Computed values

## N dangling bond (backed by two Si) near the interface of SiO2 on Si3N4 (model 2), at a depth of 1.6 Å in amorphous Si3N4 from interface 2
HSE06 results
remark: one site in one model; one charge is only metastable; the glass itself may hold the carrier; this method missed its lab check
transition level above valence band of amorphous Si3N4 (+1/0): -0.54 eV